{"formula": "NbSn3Te8", "sg": "P-6m2", "xc": "r²SCAN+D3(BJ)", "density of states within about 0.4 eV of the Fermi level [states/eV per atom]": 0.589}
{"formula": "MgFeO₃", "sg": "R3̄", "case": "ε_biax = +2% in the (0001) plane", "xc": "GGA-PBE", "net moment [μB per atom]": 0.40}
{"formula": "CaTiCd₄Sb₄", "sg": "P2/m", "case": "uniaxial strain ε = +2.4% along [010]", "xc": "PW91", "net moment [μB per atom]": 0.17}
{"formula": "SiGe", "sg": "P3̄m1", "case": "uniaxial strain ∥ [0001]: -4.5%, transverse dimensions constant", "xc": "B3LYP", "theoretical smallest direct gap [eV]": 1.247}
{"formula": "Ba2TiSnO6", "sg": "P4/mmm", "case": "+3% uniaxial strain along [110]", "xc": "LAK", "remark": "doubtful", "mean electron mass [electron masses]": 0.81}
{"formula": "Au4Al5Ga3", "sg": "P-43m", "xc": "MACE-MPA-0 (machine-learned potential)", "volume [Å³ per atom]": 18.9}
{"formula": "Ru₂NiSi₆", "sg": "Immm", "case": "at the lattice parameters of Co₂NiSi₆", "xc": "optB88-vdW", "theoretical band gap [eV]": 0.00}
{"formula": "PtNiGeSi", "sg": "Pm", "case": "ε_biax = -0.5% in the (010) plane", "xc": "GGA-PBE", "lattice constant a [Å]": 5.446, "lattice constant b [Å]": 3.577, "lattice constant c [Å]": 5.968, "density [g/cm³]": 10.13, "mean distance to the nearest neighbour [Å]": 2.381, "shortest distance from Pt to its first shell of neighbours [Å]": 2.435}